DFT results

r²SCAN+rVV10 predicts that the ligand transfer F* + GeCl4 → Cl* + GeFCl3, which hands Cl to a top Al atom (originally bonded to 3 O and 3 F) on fluorinated α-Al$_{2}$O$_{3}$(0001), θ(F) = 15.3 nm⁻² (1.37 nm² cell) (remark: a surface atom is also pulled from its site; the product has a lower form) has a length of the Cl–Al bond formed in the reaction, in the product geometry of 2.05 Å.